Q: What does r²SCAN+rVV10 give for CsNa2LiCl4 [Cmcm]?
A: The number of electrons in occupied 5p states per Cs atom is 6.0, the Cs 5p-band center vs. VBM (occupied states) is -5.92 eV, the number of electrons in occupied 3p states per Cl atom is 5.8 and the Cl 3p-band center vs. VBM (occupied states) is -0.85 eV.

Task: estimate the r²SCAN result for TiTa2V2B6 [Cmmm].
Answer: number of electrons in occupied 3d states per Ti atom 2.9, occupied Ti 3d band centre relative to EF -3.17 eV, number of electrons in occupied 5d states per Ta atom 4.0, occupied Ta 5d band centre relative to EF -3.54 eV, number of electrons in occupied 3d states per V atom 3.9 and occupied V 3d band centre relative to EF -2.46 eV

Task: estimate the r²SCAN result for CuAg2 [No. 139].
Answer: number of electrons in occupied 3d states per Cu atom 9.8, occupied Cu 3d band centre relative to EF -2.86 eV, number of electrons in occupied 4d states per Ag atom 9.9 and occupied Ag 4d band centre relative to EF -4.82 eV

Q: What does r²SCAN+rVV10 give for spinel CdIn2Se4 [No. 227]?
A: The number of electrons in occupied 4d states per Cd atom is 10, the Cd 4d-band center vs. VBM (occupied states) is -7.95 eV, the number of electrons in occupied 5s states per In atom is 1.0, the In 5s-band center vs. VBM (occupied states) is -5.57 eV, the number of electrons in occupied 5p states per In atom is 1.6 and the number of electrons in occupied 4p states per Se atom is 4.7.

Task: estimate the r²SCAN result for La2Ag5Zn5 [No. 47].
Answer: number of electrons in occupied 5d states per La atom 2.7, occupied La 5d band centre relative to EF -2.00 eV, number of electrons in occupied 4f states per La atom 0.1, occupied La 4f band centre relative to EF -2.20 eV, number of electrons in occupied 4d states per Ag atom 9.8 and occupied Ag 4d band centre relative to EF -5.23 eV

Task: estimate the r²SCAN result for Na2HPO4 [No. 14].
Answer: number of electrons in occupied 1s states per H atom 0.4, H 1s-band center vs. VBM (occupied states) -7.35 eV, number of electrons in occupied 3p states per P atom 1.1, P 3p-band center vs. VBM (occupied states) -4.53 eV, number of electrons in occupied 2p states per O atom 5.1 and O 2p-band center vs. VBM (occupied states) -2.39 eV

Task: estimate the r²SCAN result for RbGeB3O7 [No. 33].
Answer: number of electrons in occupied 2p states per B atom 1.1, B 2p-band center vs. VBM (occupied states) -4.81 eV, number of electrons in occupied 2p states per O atom 4.9 and O 2p-band center vs. VBM (occupied states) -2.75 eV

Task: estimate the r²SCAN result for Ba2TbReO6 [Fm-3m].
Answer: number of electrons in occupied 5p states per Ba atom 5.9, occupied Ba 5p band centre relative to EF -13.28 eV, number of electrons in occupied 5d states per Tb atom 1.4, occupied Tb 5d band centre relative to EF -4.75 eV, number of electrons in occupied 5d states per Re atom 4.3 and occupied Re 5d band centre relative to EF -5.01 eV